Simulation summary

crystal; symmetry; method; energy of the lowest plasmon for the best-conducting or the mean polarisation [eV]
cubic Pr3CaTe4; Pm-3m; r2SCAN+rVV10, for the best-conducting or the mean polarisation; 1.90